Computed values

Task: estimate the r2SCAN+rVV10 result for a single Ru adatom on a single pseudomorphic layer of Cu on Ir(111) (remark: the adatom is metastable, as it's lower once it enters or rearranges the surface; it's partly embedded in the top layer; the added element's arrangement is assumed).
Answer: distance to the closest Cu atom at the energetically most favorable site 2.30 Å, elevation above the unadsorbed surface's outermost atom at the energetically lowest site 0.23 Å, net atomic charge from Bader analysis at the most stable site 0.03 e and unsigned Hirshfeld spin moment of the adatom in its ground-state adsorption site 0.95 μ_B

Task: estimate the r2SCAN+rVV10 result for a single Mo adatom on Cu(100) with Ag in a quarter of its top layer (remark: the adatom is metastable, as it's lower once it enters or rearranges the surface; the added element's arrangement is assumed).
Answer: distance to the closest Cu atom at the energetically most favorable site 2.53 Å, elevation above the unadsorbed surface's outermost atom at the energetically lowest site 1.68 Å, net atomic charge from Bader analysis at the most stable site 0.37 e and unsigned Hirshfeld spin moment of the adatom in its ground-state adsorption site 4.18 μ_B